Computed values

- gaseous PH(iPr)⁺, singlet, rearranged, cation of: hydrido(isopropyl)phosphorus: ωB97X-D3(BJ) P partial atomic charge (Hirshfeld) 0.42 e
- gaseous PO(OMe), name: methoxooxophosphorus: ωB97X-D3(BJ) P partial atomic charge (Hirshfeld) 0.39 e, Hirshfeld partial charge on the terminal oxygen bound to the central phosphorus -0.36 e, Hirshfeld charge on the methoxy ligand -0.04 e